DFT results

Q: What does r2SCAN+rVV10 give for a C atom (in C4H10AlO; bonded to 3 H and Al) of the adsorbed product of the step Si-H* + AlMe2(OiPr) → Si-AlMe(OiPr)* + CH4 on H/Si(100)-(2×1) (1 ML, one H per dimer atom) (coverage 0.85 per nm²) (remark: the product may have lower forms)?
A: The d_C-H is 1.09 angstrom, the d_C-Al is 1.94 angstrom and the height h above the top non-H atom of the adsorbate-free slab is 2.8 angstrom.

Q: What does r2SCAN meta-GGA give for Sb_Ga at the (10-10) IDB* inversion domain boundary in hexagonal gallium nitride (GaN) (space group P6₃mc, no. 186) (charge 0)?
A: The Bader charge on Sb at the site closest to the fault plane is 1.60 e, the shortest interatomic distance from Sb at the site adjacent to the fault plane (closest site) is 2.145 angstrom, the Bader charge of Sb far from the fault is 1.54 e, the Sb nearest-neighbour distance far from the fault plane is 2.093 angstrom and the relaxation volume Ω_rel in the bulk-like region distant from the fault is 11.4 Å3.

Task: estimate the DFT (PBEsol) result for polar orthorhombic (Pca21) ZrO₂ with Ga on 3.12% of the cation sites and Ta on 3.12% of the cation sites (stress-free, one quasi-random Zr30GaTaO64 cell, uniform polarization reversal through the tetragonal structure) (remark: the same calculation in r2SCAN+rVV10 missed its lab check; real films switch at far lower fields).
Answer: intrinsic coercive field for forward switching, from the steepest slope of the energy path 7.6 MV/cm and E_c (intrinsic, max. path slope, backward) 8.8 MV/cm

Q: What does r2SCAN on PBEsol geometries give for C atoms randomly occupying interstitial sites in cubic cobalt monosilicide (CoSi) (space group P2₁3, no. 198) (6.2 per 100 lattice sites) (remark: the interstitials may not be on their most stable site; a cell changed shape, which a film might not allow; not fully relaxed)?
A: The approximate Co share of the projected DOS at the Fermi level is 91 %, the approximate Si share of the projected DOS at the Fermi level is 6 % and the approximate C share of the projected DOS at the Fermi level is 3 %.

Task: estimate the PBE0-D3(BJ)//ωB97X-D3(BJ) result for the gas-phase dissociative electron attachment e⁻ + BCl2(dmp) → BCl(dmp)⁻ (as loosely held pieces) + Cl (dmp: 3-dimethylaminopropyl) (remark: not checked against measurements).
Answer: thermochemical reaction threshold ΔE(0 K) 5.54 eV

Task: estimate the DFT (PBEsol) result for hexagonal KAu₄In₆ (space group P-6m2, no. 187) (r2SCAN structure).
Answer: mean Fermi velocity v_F 9.00 ×10⁵ m/s

Task: estimate the PBEsol (partly with r2SCAN force constants) + T-matrix and Boltzmann transport result for O-site N in c-indium oxide (charge +3, 2 unpaired electrons, N relaxed off the site, no free-carrier scattering, 1e20 defects/cm³) (remark: the same calculation in r2SCAN missed its lab check on dopants that give free carriers; the defect's scattering is probably a little low; leaves out scattering by the defect's spin or reorientation; rough, as an atom is too loosely held to be harmonic).
Answer: lattice thermal conductivity κ_L at 300 K including only the force-constant perturbation of the defect 7.47 W m⁻¹ K⁻¹

Q: What does r2SCAN+rVV10 give for HfO₂ in the tetragonal P42/nmc phase with 3.12% anion-site N substitution and compensating vacancies on 1.56% of the O sites (stress-free, Hf32O61N2 cell) (remark: the tetragonal cell is distorted, and is tetragonal only on average)?
A: The effective coordination number of Hf is 6.6, the mean bond length of hafnium atoms is 2.136 angstrom, the effective coordination number of O is 3.3, the mean bond length of oxygen atoms is 2.137 angstrom, the effective coordination number of N is 3.9 and the mean bond length of nitrogen atoms is 2.144 angstrom.

Task: estimate the rev-vdW-DF2 result for the band of the bend of OH bonded to two Al (the highest in wavenumber of 6 such; one mode per cell) on Al₂O₃ (amorphous, surface OH: 7.2 nm⁻²) (1.1 nm² cell) (remark: such values missed their lab check in r2SCAN+rVV10; one small patch, and a learned potential made the glass).
Answer: vibrational frequency in the harmonic approximation 1094 cm^-1

Task: estimate the RPBE on r2SCAN+rVV10 geometries result for one Zn atom on a perfect, vacancy-free 1T-PtSe₂ ML sheet (freestanding) (remark: not checked against measurements; a trap on the path costs more to leave).
Answer: energy barrier for passing through the monolayer from the landing site 1.79 eV

Q: What does RPBE//r2SCAN+rVV10 give for the reaction O-ZnEt* + H2O → O-Zn(OH)* + C2H6 (co-reactant's ligand exchange; following O-H* + ZnEt2 → O-ZnEt* + C2H6; the grafted Zn is bonded to one O and two OH of the surface) on hydroxyl-covered β-Ga₂O₃(010) surface bearing 5.8 terminal and 5.8 bridging OH groups nm⁻² (1.37 nm² cell) (remark: not checked against measurements)?
A: The ΔE_ads before reaction (negative if bound) is -0.09 eV, the reaction energy from separated reactants to separated products is -0.95 eV, the ΔE_rxn from the separated reactants to the separated products, at the most favourable site found is -1.10 eV, the reaction energy to the adsorbed product state, referenced to the separated reactants, before desorption is -0.65 eV and the product desorption energy is -0.30 eV.

Q: What does HSE06 on r2SCAN+rVV10 geometries give for oxygen-deficient antipolar Pbca HfO₂ with cation fractions of 12.5% Y and 6.25% Ge compensated by vacancies at 3.12% of the oxygen positions (stress-free, one quasi-random Hf26Y4Ge2O62 cell) (remark: not checked against measurements)?
A: The E_HOMO − E_HOMO(polar Pca2_1 phase), anion-aligned is -0.07 eV and the lowest unoccupied level relative to that of the polar Pca21 phase, aligned at the anions is -0.12 eV.

Q: What does r2SCAN+rVV10 give for the reaction Ru(EtCp)2 → C14H17Ru* + H* (by C-H scission; Ru(EtCp)2 = bis(ethylcyclopentadienyl)ruthenium) at a full inhibitor layer of CF3COOH (bound by CF3COOH → C2O2F3* + ½ H2; 6.3 per nm²), less one molecule per cell, on clean Ru(0001) (1.57 nm² cell) (remark: not checked against measurements; the inhibitors move aside, over an unknown barrier)?
A: The transition-state energy referenced to the reactants at infinite separation is 1.01 eV, the activation barrier relative to the adsorbed state is 1.95 eV, the increase in TS energy caused by the inhibitor, relative to the uninhibited surface, each at its best site is 3.30 eV and the energy of the adsorbed products relative to the separated reactants is 0.16 eV.

Q: What does DFT-LDA give for wurtzite GaN with Zn on 16.7% of the cation sites and Si on 16.7% of the cation sites ((0001) film at -2% biaxial strain, one quasi-random Ga32Zn8Si8N48 cell, single domain) (remark: the same calculation in r2SCAN+rVV10 missed its lab check)?
A: The d33,f (clamped film, out-of-plane) is 1.28 pm/V.

Q: What does HSE06 hybrid DFT give for Cl in an interstitial position in 2H-molybdenum ditelluride (space group P6₃/mmc, no. 194) (remark: a lower state may be missing; this method missed its lab check)?
A: The most positive stable charge state is 1 e and the lowest stable net charge is -1 e.

Task: estimate the ωB97M-V//ωB97X-D3(BJ) result for gaseous MoO2Cl(OMe2) (name: chloro(dimethyl ether)dioxomolybdenum) (remark: not checked against measurements).
Answer: adiabatic IP 7.32 eV

Q: What does ωB97X-D3(BJ) give for gaseous Ru(PF3)3 (name: tris(trifluorophosphine)ruthenium) (remark: a ground state's spin is unsure)?
A: The Ru partial atomic charge (Hirshfeld) is 0.07 e, the least positive Hirshfeld charge on one trifluorophosphine ligand is -0.05 e and the most positive Hirshfeld charge on one trifluorophosphine ligand is 0.03 e.

Task: estimate the r2SCAN-D4//ωB97X-D3(BJ) result for the gas-phase electron-impact dissociative ionization AcOH + e⁻ → OAc⁺ (rearranged) + H + 2e⁻ (parent molecule: acetic acid).
Answer: thermochemical reaction threshold ΔE(0 K) 12.26 eV

Task: estimate the ωB97M-V//ωB97X-D3(BJ) result for the gas-phase dissociation SnCl3(dmae)⁺ (rearranged) → SnCl2(dmae) + Cl⁺ (dmae: 2-dimethylaminoethoxo) (remark: not checked against measurements).
Answer: 0 K dissociation energy 8.34 eV

Task: estimate the r2SCAN+rVV10 result for S-substitutional Au in freestanding ML 1T-HfS₂ (remark: depends on the cell's size; a lower bound, as the guest's own compounds aren't counted; not checked against measurements).
Answer: formation energy of the neutral defect, Hf-rich, relative to face-centred cubic Au 0.47 eV and formation energy of the neutral defect, S-rich, relative to face-centred cubic Au 3.07 eV

Q: What does r2SCAN on HSE06 geometries give for a N-on-Al antisite defect in wurtzite aluminum nitride (charge -3, spin 1/2, about C1 symmetry, nucleus: Al with 4 N at 1.83 to 1.90 Å, 3.64 Å from the atom with the most spin)?
A: The ²⁷Al nuclear quadrupole coupling constant (NQCC) is -3.81 MHz and the ∫(ρ↑ − ρ↓) dV over the atom's Voronoi cell is 0.003 electrons.

Q: What does LAK ΔSCF on r2SCAN geometries give for a Zn atom (with a share of the trapped electrons; neighbours O at 1.99, 2.06 and 2.14 Å; nearest metal Zn at 2.50 Å; 1.78 Å from the defect) at an O vacancy (charge 0; the missing O was bonded to 1 In, 1 Ga and 2 Zn; nearest metals Zn at 1.6 Å, Ga at 1.8 Å, Zn at 1.8 Å, In at 2.9 Å and Zn at 3.4 Å) in amorphous multicomponent oxide with In, Ga and Zn cations in a mole ratio of 2:1:2 (remark: not checked against measurements; a learned potential made the glass)?
A: The Zn 2p core-level binding energy shift relative to the Zn average in the defect-free film is 0.04 eV.

Q: What does ωB97M-V//ωB97X-D3(BJ) give for the gas-phase dissociative electron attachment e⁻ + CuCl2 → CuCl⁻ + Cl (remark: not checked against measurements; the double hybrid and the other functionals disagree)?
A: The thermochemical reaction threshold ΔE(0 K) is 1.26 eV.

Task: estimate the HSE06 on r2SCAN geometries result for an O atom (bonded to 2 In and 1 Ga at 1.85 to 2.19 Å) in melt-quenched amorphous InGaZnO₄ (quench rate 3 K/ps) (defect-free, quenched sample 1) (remark: such values missed their lab check; a learned potential made the glass).
Answer: ¹⁷O quadrupolar coupling constant C_Q 3.84 MHz